Relaxed structures from a DFT study of Ag substituting for Cu at the coincidence interface of Al-terminated θ-CuAl2(001) with two sheets of graphene

They can include metastable forms and reference structures, such as a clean host or a free molecule. Learned potentials proposed many of the starting structures, and made any amorphous part.

A periodic cell (AgAl60C80Cu29), relaxed in r2SCAN+rVV10 with the first 58 atoms held:
170
Lattice="5.9905 5.9905 0 -11.981 5.9905 0 -0.4196 -0.4196 19.7198" pbc="T T T"
C -1.664 1.918 14.944
C -3.055 2.309 14.935
C 0.729 2.502 14.941
C -0.66 2.914 14.92
C -5.859 3.106 14.927
C -7.25 3.51 14.918
C -1.061 4.307 14.917
C -2.451 4.716 14.936
C -7.655 4.902 14.927
C -9.041 5.315 14.938
C -0.06 5.302 14.94
C -5.254 5.507 14.93
C 3.722 5.499 14.941
C 2.335 5.91 14.925
C -2.864 6.102 14.932
C -4.254 6.506 14.918
C -9.45 6.704 14.92
C -10.842 7.105 14.925
C 1.934 7.302 14.92
C -8.452 7.706 14.935
C 0.545 7.71 14.938
C -4.659 7.897 14.932
C -6.044 8.309 14.936
C -2.257 8.504 14.942
C -8.843 9.097 14.944
C -6.454 9.7 14.917
C -7.846 10.1 14.92
C -5.459 10.701 14.94
C -1.261 0.516 14.996
C 1.737 3.51 14.996
C -3.456 3.708 14.985
C -4.858 4.113 14.963
C 1.332 4.911 14.953
C -6.648 5.902 14.963
C -11.84 6.102 14.953
C -0.46 6.701 14.998
C -1.862 7.109 14.981
C -7.053 7.305 14.985
C -3.652 8.898 14.981
C -4.059 10.301 14.998
Cu -1.098 0.675 17.244
Cu 1.895 3.673 17.244
Cu -3.961 3.789 17.232
Cu -6.971 6.799 17.232
Cu -0.973 6.787 17.231
Cu -3.974 9.788 17.231
Al -3.086 1.701 18.49
Al -6.033 2.825 18.484
Al -0.11 2.755 18.494
Al -7.935 4.728 18.484
Al -1.942 4.727 18.487
Al 3.975 4.66 18.494
Al -10.982 5.792 18.486
Al -4.933 5.828 18.483
Al 1.022 5.769 18.486
Al -9.06 7.675 18.49
Al -3.03 7.73 18.478
Al -6.034 8.819 18.487
Al 1.45 2.098 1.1
Al -1.545 3.214 1.087
Al -5.632 5.141 1.101
Al 0.347 5.113 1.096
Al -8.612 6.218 1.122
Al -2.647 6.237 1.089
Al 3.332 6.199 1.104
Al -4.542 8.132 1.119
Al 1.463 8.123 1.087
Al -7.535 9.201 1.113
Al -1.535 9.229 1.102
Al -5.635 11.097 1.107
Cu -0.599 1.162 2.279
Cu 2.403 4.148 2.292
Cu -3.59 4.182 2.274
Cu -6.578 7.171 2.334
Cu -0.59 7.171 2.263
Cu -3.584 10.167 2.304
Al -2.629 2.14 3.446
Al -5.628 3.221 3.446
Al -1.553 5.128 3.44
Al 1.448 6.191 3.446
Al 0.372 3.199 3.463
Al 4.442 5.113 3.467
Al -7.549 5.156 3.526
Al -10.533 6.205 3.472
Al -4.563 6.202 3.508
Al -8.597 8.124 3.523
Al -2.631 8.123 3.457
Al -5.609 9.179 3.53
Cu -0.577 7.153 4.631
Cu -0.605 1.175 4.656
Cu -3.582 4.167 4.661
Cu 2.404 4.164 4.685
Cu -3.58 10.156 4.702
Cu -6.578 7.162 4.78
Al -4.517 2.113 5.776
Al 1.435 2.115 5.822
Al -1.53 3.231 5.807
Al 0.355 5.105 5.806
Al -2.616 6.216 5.797
Al 3.34 6.214 5.805
Al -1.505 9.197 5.792
Al -5.651 11.11 5.811
Al -5.595 5.087 5.889
Al -8.657 6.195 5.919
Al -4.5 8.124 5.909
Al -7.56 9.226 5.915
Cu -0.556 7.137 7.04
Cu -0.619 1.203 7.081
Cu -3.551 4.151 7.103
Cu 2.382 4.18 7.143
Cu -3.568 10.15 7.151
Ag -6.585 7.152 7.467
Al -2.672 2.088 8.062
Al -5.498 3.059 8.146
Al 0.288 3.267 8.084
Al -7.419 4.805 8.125
Al -1.519 5.14 8.101
Al 4.401 5.206 8.123
Al -4.253 6.234 8.136
Al 1.468 6.243 8.072
Al -2.507 8.133 8.123
Al -10.66 6.143 8.164
Al -8.931 8.055 8.152
Al -5.665 9.453 8.155
C -1.341 0.644 11.63
C -2.734 1.048 11.624
C 1.054 1.244 11.628
C -0.338 1.648 11.628
C 2.057 2.247 11.627
C -3.138 2.441 11.614
C -4.532 2.846 11.611
C -0.742 3.04 11.623
C -2.135 3.444 11.614
C -7.332 3.64 11.632
C 1.654 3.639 11.629
C -8.724 4.044 11.628
C 0.261 4.044 11.626
C -4.937 4.239 11.619
C 4.05 4.238 11.623
C -6.329 4.643 11.63
C 2.657 4.642 11.625
C -2.54 4.837 11.61
C -3.933 5.242 11.614
C 5.053 5.242 11.629
C -9.128 5.436 11.62
C -0.143 5.436 11.62
C -10.522 5.841 11.621
C -1.536 5.841 11.613
C -6.733 6.036 11.625
C 2.254 6.035 11.621
C -8.126 6.439 11.618
C 0.86 6.439 11.614
C -4.338 6.635 11.622
C -5.73 7.039 11.622
C -1.941 7.234 11.624
C -3.334 7.638 11.63
C -8.53 7.832 11.616
C 0.455 7.833 11.613
C -0.938 8.238 11.624
C -6.135 8.431 11.617
C -7.527 8.836 11.617
C -3.737 9.031 11.628
C -5.131 9.435 11.619
C -5.535 10.828 11.627
Cu -1.039 0.728 19.614
Cu 1.956 3.726 19.617
Cu -4 3.767 19.601
Cu -6.994 6.762 19.624
Cu -1.005 6.763 19.601
Cu -3.996 9.755 19.616

A slab (AgAl60C80Cu29), relaxed in r2SCAN+rVV10 with the first 58 atoms held:
170
Lattice="5.9905 5.9905 0 -11.981 5.9905 0 0 0 29.23" pbc="T T F"
C -1.664 1.918 9.841
C -3.055 2.309 9.832
C 0.729 2.502 9.838
C -0.66 2.914 9.816
C -5.859 3.106 9.823
C -1.061 4.307 9.814
C -2.451 4.716 9.832
C -7.655 4.902 9.823
C 1.332 4.911 9.85
C -9.041 5.315 9.835
C -0.06 5.302 9.836
C -5.254 5.507 9.826
C 3.722 5.499 9.838
C 2.335 5.91 9.822
C -11.84 6.102 9.85
C -2.864 6.102 9.829
C -4.254 6.506 9.815
C -9.45 6.704 9.817
C -10.842 7.105 9.822
C 1.934 7.302 9.817
C -8.452 7.706 9.832
C 0.545 7.71 9.835
C -4.659 7.897 9.829
C -6.044 8.309 9.832
C -2.257 8.504 9.838
C -8.843 9.097 9.841
C -1.26 9.5 9.814
C -6.454 9.7 9.814
C -7.846 10.1 9.816
C -5.459 10.701 9.836
C 1.737 3.51 9.893
C -3.456 3.708 9.882
C -4.858 4.113 9.86
C -6.648 5.902 9.86
C 4.729 6.506 9.893
C -0.46 6.701 9.895
C -1.862 7.109 9.878
C -7.053 7.305 9.882
C -3.652 8.898 9.878
C -4.059 10.301 9.895
Cu -1.098 0.675 12.141
Cu 1.895 3.673 12.141
Cu -3.961 3.789 12.129
Cu -6.971 6.799 12.129
Cu -0.973 6.787 12.128
Cu -3.974 9.788 12.128
Al -3.086 1.701 13.387
Al -0.11 2.755 13.391
Al -7.935 4.728 13.38
Al -1.942 4.727 13.384
Al 3.975 4.66 13.391
Al -10.982 5.792 13.383
Al -4.933 5.828 13.38
Al 1.022 5.769 13.383
Al -9.06 7.675 13.387
Al -3.03 7.73 13.375
Al -6.034 8.819 13.384
Al -0.043 8.815 13.38
C 1.108 1.218 6.484
C -0.285 1.621 6.484
C 2.111 2.22 6.485
C -3.085 2.416 6.484
C -4.479 2.82 6.484
C -0.689 3.015 6.483
C -2.082 3.419 6.483
C 1.707 3.614 6.486
C 0.314 4.017 6.485
C -4.882 4.213 6.485
C 4.103 4.213 6.484
C -6.276 4.617 6.484
C 2.71 4.617 6.484
C -2.486 4.812 6.484
C -3.88 5.216 6.484
C 5.106 5.216 6.485
C -9.076 5.411 6.484
C -0.09 5.411 6.485
C -10.469 5.815 6.483
C -1.483 5.815 6.485
C -6.679 6.01 6.485
C 2.306 6.01 6.483
C -8.073 6.414 6.484
C 0.913 6.414 6.484
C -4.283 6.609 6.484
C 4.702 6.609 6.486
C -5.677 7.013 6.484
C 3.309 7.013 6.484
C -1.887 7.208 6.486
C -3.281 7.612 6.486
C -8.476 7.807 6.484
C 0.509 7.807 6.484
C -0.884 8.211 6.485
C -6.08 8.406 6.484
C -7.474 8.81 6.483
C -3.684 9.005 6.486
C -5.077 9.409 6.485
C -1.288 9.605 6.484
C -2.681 10.008 6.485
C -5.481 10.803 6.485
Cu -1.04 0.732 14.533
Cu 1.951 3.729 14.524
Cu -3.994 3.763 14.502
Cu -6.997 6.764 14.497
Cu -1.003 6.762 14.503
Cu -4 9.757 14.506
Al 1.003 1.697 15.737
Al -1.961 2.786 15.72
Al -6.046 4.713 15.687
Al -0.073 4.697 15.714
Al -9.057 5.816 15.699
Al -3.055 5.806 15.702
Al 2.923 5.778 15.736
Al -4.95 7.708 15.701
Al 1.048 7.695 15.701
Al -7.968 8.797 15.704
Al -1.953 8.807 15.705
Al -6.068 10.695 15.727
Cu -3.999 3.749 16.9
Cu 1.969 3.743 16.931
Cu -1.005 6.749 16.891
Cu -7.007 6.757 16.886
Cu -4.015 9.759 16.903
Cu -1.028 0.75 16.96
Al -3.03 1.723 18.137
Al -7.972 4.718 18.066
Al -1.963 4.705 18.075
Al -10.99 5.783 18.137
Al -4.972 5.78 18.059
Al 1.024 5.787 18.088
Al -9.047 7.706 18.085
Al -3.046 7.721 18.061
Al -6.054 8.797 18.073
Al -0.044 8.785 18.067
Al -0.05 2.762 18.156
Al 3.995 4.733 18.154
Cu -4.009 3.755 19.291
Cu 1.975 3.751 19.33
Cu -6.995 6.742 19.26
Cu -1.027 6.76 19.266
Cu -4.011 9.744 19.294
Cu -1.019 0.754 19.408
Al -6.063 4.691 20.429
Al -0.094 4.715 20.44
Al -9.036 5.807 20.436
Al -3.075 5.806 20.418
Al -4.948 7.691 20.415
Al 1.013 7.692 20.439
Al -7.934 8.783 20.435
Al -1.959 8.807 20.438
Al 1.06 1.725 20.549
Al -1.994 2.829 20.532
Al 2.895 5.781 20.549
Al -6.028 10.665 20.534
Cu -4.039 3.768 21.735
Cu -6.979 6.721 21.673
Cu -1.047 6.778 21.682
Cu -3.983 9.727 21.738
Cu 1.979 3.754 21.779
Ag -1.014 0.757 22.087
Al -7.914 4.694 22.712
Al -4.948 5.819 22.688
Al -3.097 7.66 22.681
Al -0.111 8.811 22.71
Al -3.347 1.676 22.765
Al -0.137 3.078 22.768
Al 4.098 4.429 22.766
Al -2.056 4.825 22.753
Al -10.659 5.835 22.764
Al 0.898 5.757 22.774
Al -8.915 7.747 22.776
Al -5.966 8.666 22.755

A slab (Al60C80Cu30), relaxed in r2SCAN+rVV10 with the first 58 atoms held:
170
Lattice="5.9905 5.9905 0 -11.981 5.9905 0 0 0 29.23" pbc="T T F"
C -1.664 1.918 9.841
C -3.055 2.309 9.832
C 0.729 2.502 9.838
C -0.66 2.914 9.816
C -5.859 3.106 9.823
C -1.061 4.307 9.814
C -2.451 4.716 9.832
C -7.655 4.902 9.823
C 1.332 4.911 9.85
C -9.041 5.315 9.835
C -0.06 5.302 9.836
C -5.254 5.507 9.826
C 3.722 5.499 9.838
C 2.335 5.91 9.822
C -11.84 6.102 9.85
C -2.864 6.102 9.829
C -4.254 6.506 9.815
C -9.45 6.704 9.817
C -10.842 7.105 9.822
C 1.934 7.302 9.817
C -8.452 7.706 9.832
C 0.545 7.71 9.835
C -4.659 7.897 9.829
C -6.044 8.309 9.832
C -2.257 8.504 9.838
C -8.843 9.097 9.841
C -1.26 9.5 9.814
C -6.454 9.7 9.814
C -7.846 10.1 9.816
C -5.459 10.701 9.836
C 1.737 3.51 9.893
C -3.456 3.708 9.882
C -4.858 4.113 9.86
C -6.648 5.902 9.86
C 4.729 6.506 9.893
C -0.46 6.701 9.895
C -1.862 7.109 9.878
C -7.053 7.305 9.882
C -3.652 8.898 9.878
C -4.059 10.301 9.895
Cu -1.098 0.675 12.141
Cu 1.895 3.673 12.141
Cu -3.961 3.789 12.129
Cu -6.971 6.799 12.129
Cu -0.973 6.787 12.128
Cu -3.974 9.788 12.128
Al -3.086 1.701 13.387
Al -0.11 2.755 13.391
Al -7.935 4.728 13.38
Al -1.942 4.727 13.384
Al 3.975 4.66 13.391
Al -10.982 5.792 13.383
Al -4.933 5.828 13.38
Al 1.022 5.769 13.383
Al -9.06 7.675 13.387
Al -3.03 7.73 13.375
Al -6.034 8.819 13.384
Al -0.043 8.815 13.38
C -0.193 1.507 6.505
C -2.992 2.302 6.505
C -4.386 2.705 6.505
C -0.596 2.901 6.504
C -1.99 3.304 6.504
C 1.8 3.5 6.506
C 0.406 3.903 6.505
C -4.79 4.099 6.506
C -6.183 4.502 6.505
C 2.803 4.502 6.505
C -2.393 4.698 6.505
C -3.787 5.101 6.505
C -8.983 5.297 6.505
C 0.003 5.297 6.505
C -10.376 5.7 6.504
C -1.391 5.7 6.506
C -6.587 5.896 6.505
C 2.399 5.896 6.504
C -7.98 6.3 6.505
C 1.006 6.3 6.504
C -4.19 6.495 6.505
C 4.795 6.495 6.506
C -5.584 6.899 6.505
C 3.402 6.898 6.505
C -10.78 7.094 6.504
C -1.794 7.094 6.507
C -3.188 7.497 6.506
C -8.384 7.693 6.505
C 0.602 7.693 6.505
C -9.777 8.097 6.505
C -0.791 8.097 6.505
C -5.988 8.292 6.505
C -7.381 8.696 6.504
C -3.592 8.891 6.507
C -4.985 9.295 6.506
C -1.195 9.49 6.504
C -2.589 9.894 6.505
C -7.785 10.089 6.504
C -5.389 10.688 6.505
C -6.782 11.092 6.505
Cu -1.041 0.731 14.517
Cu 1.951 3.73 14.519
Cu -3.998 3.766 14.506
Cu -6.995 6.763 14.504
Cu -1.005 6.763 14.51
Cu -3.997 9.755 14.511
Al 1.016 1.689 15.717
Al -1.968 2.795 15.708
Al -6.048 4.715 15.697
Al -0.078 4.703 15.717
Al -9.046 5.806 15.71
Al -3.055 5.809 15.711
Al 2.909 5.787 15.717
Al -4.951 7.705 15.71
Al 1.035 7.706 15.711
Al -7.963 8.79 15.706
Al -1.953 8.804 15.716
Al -6.062 10.685 15.715
Cu -1.028 0.75 16.914
Cu 1.969 3.743 16.915
Cu -4.008 3.759 16.908
Cu -7.002 6.753 16.906
Cu -1.011 6.754 16.911
Cu -4.007 9.749 16.912
Al -3.048 1.725 18.093
Al -0.059 2.783 18.1
Al -7.97 4.723 18.095
Al -1.98 4.724 18.097
Al 4.002 4.713 18.099
Al -10.972 5.782 18.093
Al -4.976 5.785 18.088
Al 1.011 5.781 18.094
Al -9.035 7.712 18.091
Al -3.042 7.717 18.091
Al -6.037 8.78 18.095
Al -0.048 8.782 18.096
Cu -1.018 0.754 19.31
Cu -4.01 3.755 19.305
Cu 1.974 3.752 19.31
Cu -7.006 6.751 19.304
Cu -1.016 6.751 19.309
Cu -4.01 9.744 19.309
Al 1.03 1.705 20.476
Al -1.96 2.805 20.471
Al -6.063 4.702 20.468
Al -0.074 4.702 20.476
Al -9.055 5.803 20.473
Al -3.065 5.802 20.476
Al 2.925 5.802 20.476
Al -4.959 7.695 20.474
Al 1.032 7.697 20.475
Al -7.952 8.797 20.47
Al -1.961 8.796 20.477
Al -6.061 10.69 20.475
Cu -1.014 0.757 21.757
Cu -4.012 3.753 21.75
Cu 1.978 3.756 21.754
Cu -7.008 6.75 21.75
Cu -1.018 6.749 21.759
Cu -4.011 9.743 21.755
Al -3.087 1.687 22.72
Al -0.094 2.831 22.722
Al -7.928 4.679 22.72
Al -1.937 4.672 22.719
Al 4.053 4.674 22.721
Al -10.914 5.827 22.716
Al -4.94 5.818 22.721
Al 1.065 5.833 22.715
Al -9.081 7.677 22.717
Al -3.104 7.663 22.716
Al -6.087 8.82 22.721
Al -0.097 8.826 22.718
